Computed values

HSE06 predicts that substitutional Mn on the Ti site (Mn_Ti) in tetragonal O₃SrTi (I4/mcm) (charge 0, spin 3/2, about C1 symmetry, nucleus: O with 1 Mn at 1.94 Å, 1 Ti at 1.94 Å and 3 Sr at 2.67 to 2.78 Å, 1.94 Å from the atom with the most spin) (remark: some of the distortion may be the host's own; its structure isn't quite that of the measured centre) has a principal ¹⁷O hyperfine value (smallest in size) of -1.46 MHz, a principal ¹⁷O hyperfine value (middle in size) of -1.63 MHz, a principal ¹⁷O hyperfine value (largest in size) of 5.29 MHz and a core-polarization part of the isotropic ¹⁷O hyperfine coupling of -0.05 MHz.

HSE06 predicts that substitutional W on the Hf site (W_Hf) in ordered Hf₀.₅Zr₀.₅O₂ (Pc) (polar orthorhombic phase, Hf and Zr in alternate (001) planes, charge -2, spin 1, about C1 symmetry, nucleus: O with 2 Zr at 2.12 to 2.24 Å, 1 W at 2.18 Å and 1 Hf at 2.24 Å, 2.18 Å from the atom with the most spin) (remark: this charge is never the stable one) has a principal ¹⁷O hyperfine value (smallest in size) of 0.47 MHz, a principal ¹⁷O hyperfine value (middle in size) of -4.93 MHz, a principal ¹⁷O hyperfine value (largest in size) of -7.90 MHz and a core-polarization part of the isotropic ¹⁷O hyperfine coupling of 1.91 MHz.

HSE06 predicts that a Hf–Mg defect pair (Hf_Zr–Mg_Zr) in monoclinic O₂Zr (P2₁/c) (charge -1, spin 1/2, about C1 symmetry, nucleus: O with 2 Zr at 1.99 to 2.02 Å and 1 Mg at 2.14 Å, 2.77 Å from the atom with the most spin) (remark: this charge is never the stable one) has a principal ¹⁷O hyperfine value (smallest in size) of 0.40 MHz, a principal ¹⁷O hyperfine value (middle in size) of 0.50 MHz, a principal ¹⁷O hyperfine value (largest in size) of -12.1 MHz and a core-polarization part of the isotropic ¹⁷O hyperfine coupling of 3.30 MHz.

HSE06 predicts that an Al–Ge defect pair (Al_Y–Ge_Y) in cubic O₃Y₂ (charge 0, spin 1/2, on the Y site with 6 O at a mean 2.28 Å and the Y site with 6 O at a mean 2.28 Å, about C1 symmetry, nucleus: O with 3 Y at 2.16 to 2.23 Å, 2.63 Å from the atom with the most spin) (remark: this charge is never the stable one) has a principal ¹⁷O hyperfine value (smallest in size) of -30.9 MHz, a principal ¹⁷O hyperfine value (middle in size) of -31.0 MHz, a principal ¹⁷O hyperfine value (largest in size) of -59.9 MHz and a core-polarization part of the isotropic ¹⁷O hyperfine coupling of 7.50 MHz.